Q: What does r2SCAN with semicore states give for an O atom (bonded to 2 Ga and 1 Zn at 1.84 to 1.91 Å) in non-crystalline InGaZnO4 formed by cooling at 270 kelvin per picosecond (defect-free quenched configuration #3) (remark: such values missed their lab check; a learned potential made the glass)?
A: The ¹⁷O quadrupolar coupling constant C_Q is 4.64 MHz.